{"compound": "Si: silicon with 3 Si added, structure d1f4e7", "method": "PBEsol", "E − E_start [eV]": 0.35}